crystal & space group & theory & energy width ΔE of the hyperbolic window [eV] & mean imaginary dielectric constant ε₂ due to interband transitions at wavelengths of 800 to 2500 nm \\
\hline
CuLaRh$_{4}$ & P-6m2, No. 187 & r2SCAN & 0.00 & 52 \\